First-principles data

According to rev-vdW-DF2, CH3CH2OH* on Ru(0001) at an acac precoverage of 2.5 nm⁻² (1.59 nm² cell, acac: acetylacetonate) has a shortest interfacial O–Ru bond, adsorbate O to surface Ru of 2.23 Å, a max. C-H bond length (adsorbate) of 1.12 Å, a C–C bond distance in the adsorbate of 1.50 Å, a r(C–O) within the adsorbate of 1.45 Å and a r(O–H) within the adsorbate of 1.00 Å.